Computed values

formula; method; silicon-hydrogen distance in the activated complex (bond being broken) [Å]; imaginary frequency of the transition state (magnitude, rigid slab) [cm^-1]; Bader charge on the adsorbate in the transition state (net) [e]; zero-point energy contribution to the forward activation barrier [eV]
reaction SiH* → H* + Si* on Si/Ti-terminated C54-TiSi2(131) (axes a < b < c); rev-vdW-DF2; 1.98; 592; -0.49; -0.06